V_O near the Al2O3/GaAs(001) interface (As-terminated GaAs), 1.8 Å into the amorphous Al2O3 from interface 1, the upper As-terminated (001) face of GaAs against Al2O3 by HISS (remark: one site in one model; shallow levels aren't counted) → stable charge across the gap of GaAs 0.00 e